Computed values

crystal, space group, functional, result
FeP3, Im-3, r2SCAN meta-GGA, plasma frequency 1.69 eV; rms Fermi velocity 3.17 ×10⁵ m/s; resistivity times mean free path 60.6 ×10⁻¹⁶ Ω m²; spin polarisation of current -3 %
Fe1 Ge1 Y1, No. 139, r2SCAN meta-GGA, plasma frequency 2.88 eV; rms Fermi velocity 3.31 ×10⁵ m/s; resistivity times mean free path 22.2 ×10⁻¹⁶ Ω m²; lowest plasma frequency 2.47 eV; highest plasma frequency 3.06 eV; resistivity times mean free path along best axis 19.7 ×10⁻¹⁶ Ω m²
Nb3WS8, R3m, r²SCAN+rVV10, plasma frequency 1.53 eV; rms Fermi velocity 1.88 ×10⁵ m/s; resistivity times mean free path 50.4 ×10⁻¹⁶ Ω m²; lowest plasma frequency 0.60 eV; highest plasma frequency 1.83 eV; resistivity times mean free path along best axis 34.8 ×10⁻¹⁶ Ω m²
In1 Pt5 Sc4, No. 123, r2SCAN meta-GGA, plasma frequency 5.93 eV; rms Fermi velocity 7.42 ×10⁵ m/s; resistivity times mean free path 10.6 ×10⁻¹⁶ Ω m²; lowest plasma frequency 4.81 eV; highest plasma frequency 6.42 eV; resistivity times mean free path along best axis 9.22 ×10⁻¹⁶ Ω m²
Au6 Ca2 Pd1, No. 164, r2SCAN meta-GGA, plasma frequency 4.34 eV; rms Fermi velocity 7.22 ×10⁵ m/s; resistivity times mean free path 20.5 ×10⁻¹⁶ Ω m²; lowest plasma frequency 4.28 eV; highest plasma frequency 4.38 eV; resistivity times mean free path along best axis 18.8 ×10⁻¹⁶ Ω m²
Ga1 Ni7, No. 187, r2SCAN meta-GGA, plasma frequency 4.52 eV; rms Fermi velocity 2.49 ×10⁵ m/s; resistivity times mean free path 8.15 ×10⁻¹⁶ Ω m²; lowest plasma frequency 4.23 eV; highest plasma frequency 5.05 eV; resistivity times mean free path along best axis 6.00 ×10⁻¹⁶ Ω m²
PrCo2As2, I4/mmm, r2SCAN meta-GGA, plasma frequency 4.18 eV; rms Fermi velocity 5.23 ×10⁵ m/s; resistivity times mean free path 15.4 ×10⁻¹⁶ Ω m²; lowest plasma frequency 3.84 eV; highest plasma frequency 4.79 eV; resistivity times mean free path along best axis 11.8 ×10⁻¹⁶ Ω m²
Cs1 O8 Te1 V2, No. 147, r2SCAN meta-GGA, plasma frequency 1.08 eV; rms Fermi velocity 1.52 ×10⁵ m/s; resistivity times mean free path 66.4 ×10⁻¹⁶ Ω m²; lowest plasma frequency 0.05 eV; highest plasma frequency 1.32 eV; resistivity times mean free path along best axis 44.3 ×10⁻¹⁶ Ω m²